Simulation summary

DFT-LDA predicts that single layer SiGeSe2 of SnS type (upper: Si and Se, lower: Ge and Se) (whole-cell coherent switching, frozen lattice) (remark: not checked against measurements) has a polarization switching barrier of 38.35 meV per 4-atom cell.